orthorhombic VIrBi2Te6 (No. 31) by r2SCAN+rVV10 -> density ρ 8.17 g/cm3, signed distance to the hull of all other phases (positive above) 81 meV per atom, atomization energy per atom 3.55 eV atom⁻¹, N(EF) 0.13 per eV per atom
orthorhombic Mo4C (No. 31) by r²SCAN -> calculated E_gap 0.00 eV
orthorhombic HfMg2As (No. 25) by r2SCAN+rVV10 -> E_f -0.52 eV atom⁻¹
Be3Zr2O7 (P-421m) by HSE -> calculated minimum direct band gap 5.42 eV
monoclinic Nb5HfC4 (No. 12), (001) surface plane by r²SCAN -> vacuum work function 3.24 eV
half-Heusler RhTiSb by HSE -> calculated E_gap 1.48 eV
Y12Fe2Ni2GaPb (Immm) by r²SCAN -> density ρ 5.66 g/cm3, atomization energy per atom 4.37 eV atom⁻¹, N(EF) 0.522 per eV per atom
Ti2Fe3Al (P63/mmc) by r²SCAN -> bulk modulus B 141 GPa